Simulation summary

Calculations on the etch step (*O)2(*SiH)SiH + HCl(g) → (*O)(*SiH)SiHCl + *OH (HCl breaking the Si-O back bond; O inserted in two of its back bonds) on H-terminated Si(100)-(2×1) (one H per dimer atom) (in-plane cell area of 1.18 nm²) with RPBE//r2SCAN+rVV10 (remark: not checked against measurements) yield an adsorption energy E_ads before reaction (negative = exothermic) of 0.07 eV and a ΔE (separated reactants → product) of 0.19 eV.

Calculations on the reaction Si3H8(g) → SiH(SiH3)2* + H* (dissociative adsorption) at the two atoms of one dimer (bare Ge and bare Ge) on 2×1-reconstructed Ge(001), otherwise H-terminated (surface supercell of 2.56 nm²) with HSE06-D3(BJ)//r2SCAN+rVV10 with a ωB97M-V cluster correction (remark: not checked against measurements) yield an E_ads before reaction (negative = bound) of -0.77 eV and a reaction energy ΔE, separated reactants → product of -2.17 eV.

Calculations on the reaction PH3(g) → PH2* + H* (dissociative adsorption) at two bonded surface atoms (bare Ge and bare Ge) on otherwise H-terminated Si(110) (surface supercell of 1.25 nm²) with HSE06-D3(BJ)//r2SCAN+rVV10 with a ωB97M-V cluster correction (remark: not checked against measurements) yield an E_ads before reaction (negative = bound) of -0.91 eV and a reaction energy ΔE, separated reactants → product of -1.80 eV.

With HSE06-D3(BJ)//r2SCAN+rVV10 with a CCSD(T) cluster correction, we obtain for the etch step (*O)2SiF2 + H2S(g) → (*O)SiF2(SH) + *OH (H2S breaking the Si-O back bond; once the site has reacted with 1 HF) on amorphous SiO2 with 4.1 OH per nm² (at the Si that starts bonded to F at 1.57, F at 1.58, O at 1.60 and O at 1.61 Å, whose 1.61 Å bond breaks, 1.45 nm² cell) (remark: not checked against measurements; one patch of a glass that a learned potential made; one site of one small amorphous model; the surface is metastable, as it has a lower form) an adsorption energy E_ads before reaction (negative = exothermic) of -0.41 eV and a ΔE (separated reactants → product) of 0.41 eV.

With rev-vdW-DF2//r2SCAN+rVV10, we obtain for the etch step *AlBr + HBr(g) → *AlBr-Br + H (on 1 N) (HBr splitting its H-Br bond; once the site has reacted with 1 HBr) on clean (10-10) facet of AlN (in-plane cell area of 0.93 nm²) (remark: not checked against measurements) an adsorption energy E_ads before reaction (negative = exothermic) of -0.88 eV.

Calculations on the reaction O-H* + Si2H6 → O-SiH3* + SiH4 (first ligand exchange) on hydroxylated (0001) surface of α-Al2O3 with a bridging OH density of 15.3 nm⁻² (surface supercell of 1.37 nm²) with HSE06-D3(BJ)//r2SCAN+rVV10 (remark: not checked against measurements) yield an E_ads before reaction (negative = bound) of -0.50 eV, a reaction energy from separated reactants to separated products of 0.65 eV, an energy change from the separated reactants to the separated products, at the energetically preferred site found of -1.11 eV, a reaction energy from separated reactants to adsorbed products, before desorption of 0.24 eV and a desorption energy of the gaseous product of 0.41 eV.

With RPBE//r2SCAN+rVV10, we obtain for the etch step SF6(g) → 3 F (each on 1 Si) + SF3 (near the surface, with no covalent bond to it), where the SF3 is held as a cation (SF6 breaking its S-F bond) on Si-Co-Si trilayer termination of clean CoSi2(111) (cell area 1.10 nm²) (remark: not checked against measurements) an E_ads before reaction (negative = bound) of 0.08 eV and a ΔE_rxn (separated reactants → product) of -3.38 eV.

With rev-vdW-DF2//r2SCAN+rVV10, we obtain for the ligand transfer F* + BCl3 → Cl* + BFCl2, which hands Cl to a top Si atom (originally bonded to 3 N and 1 F) on F/NH-terminated β-Si3N4(0001) (6.0 F/nm², 6.0 NH/nm²) (cell area 1.50 nm²) (remark: not checked against measurements) an E_ads before reaction (negative = bound) of -0.31 eV, a reaction energy from the separated reactants to the separated products of 0.03 eV, a reaction energy from the separated reactants to the adsorbed products, before desorption of -0.18 eV and a product desorption energy of 0.21 eV.

With r2SCAN+rVV10, we obtain for the reaction O-Si(OEt)3* + H2O → O-Si(OH)(OEt)2* + EtOH (co-reactant's ligand exchange; following O-H* + Si(OEt)4 → O-Si(OEt)3* + EtOH; the grafted Si is bonded to one O of the surface) on amorphous InGaZnO4 surface bearing 6.9 OH groups per nm² (surface supercell of 1.16 nm²) (remark: not checked against measurements; one patch of a glass that a learned potential made) an E_ads before reaction (negative = bound) of -1.02 eV, a reaction energy from separated reactants to separated products of 0.21 eV, an energy change from the separated reactants to the separated products, at the energetically preferred site found of 0.08 eV, a reaction energy from separated reactants to adsorbed products, before desorption of -0.56 eV and a desorption energy of the gaseous product of 0.77 eV.

With rev-vdW-DF2//r2SCAN+rVV10, we obtain for the reaction CH3(g) + H* → CH4(g) (abstraction by a radical) at a surface Si atom at a step's edge on H-terminated 4H-SiC(000-1) with bilayer steps (surface supercell of 2.62 nm²) (remark: not checked against measurements) an E_ads before reaction (negative = bound) of -0.13 eV, a reaction energy from separated reactants to separated products of -0.92 eV, a reaction energy from separated reactants to adsorbed products, before desorption of -1.07 eV and a desorption energy of the gaseous product of 0.15 eV.

With ωB97M-V//r2SCAN+rVV10, we obtain for the ligand transfer F* + GeCl4 → Cl* + GeFCl3, which hands Cl to a top Hf atom (originally bonded to 5 F and 3 O) on fluorinated monoclinic HfO2(-111) surface at a F coverage of 18.3 nm⁻² (cell area 1.31 nm²) (remark: not checked against measurements; the starting site has a lower form; the surface is metastable, as it has a lower form) an E_ads before reaction (negative = bound) of -0.53 eV, a reaction energy from the separated reactants to the adsorbed products, before desorption of 0.07 eV and a reaction energy ΔE = E(separated products) − E(separated reactants), lowest-energy surface structure found of 0.48 eV.

Calculations on the etch step NF3(g) → 2 F (each on 2 Rh) + F (on 3 Rh) + N (on 3 Rh) (NF3 breaking its N-F bond) on adsorbate-free Rh(111) (cell area 0.99 nm²) with r2SCAN+rVV10 (remark: not checked against measurements; r2SCAN+rVV10's magnetism here may be an artefact) yield an E_ads before reaction (negative = bound) of -0.60 eV and a ΔE_rxn (separated reactants → product) of -6.99 eV.

Calculations on the etch step PF3(g) → F (on 1 Ti) + PF2 (on 1 O and 1 Ti) (PF3 breaking its P-F bond) on adsorbate-free rutile-type TiO2(110) (cell area 1.15 nm²) with rev-vdW-DF2//r2SCAN+rVV10 (remark: not checked against measurements; sensitive to the slab's thickness) yield an E_ads before reaction (negative = bound) of -0.48 eV and a ΔE_rxn (separated reactants → product) of -1.46 eV.

With r2SCAN+rVV10, we obtain for the reaction O-Zr(C5H5)(NMe2)2* + H2O → O-Zr(C5H5)(NMe2)(OH)* + HNMe2 (co-reactant's ligand exchange; following O-H* + ZrCp(NMe2)3 → O-Zr(C5H5)(NMe2)2* + HNMe2; the grafted Zr is bonded to two O of the surface) on hydroxylated monoclinic ZrO2(-111), with 4.5 bridging OH per nm² (1.33 nm² cell) (remark: not checked against measurements) an E_ads before reaction (negative = bound) of -1.18 eV, a reaction energy from separated reactants to separated products of -1.08 eV and a reaction energy from separated reactants to adsorbed products, before desorption of -0.31 eV.